Simulation summary

compound & case & functional & remark & solution energy referenced to bulk Co [eV] & solution energy relative to a free Co atom [eV] \\
\hline
an extra Co atom in amorphous Si3N4 & charge +2, Fermi level at mid-gap, mean over cells' lowest sites & r2SCAN & not checked against measurements; a learned potential made the glass; the guest binds to a flaw of the glass in some cells & 2.46 & -2.16 \\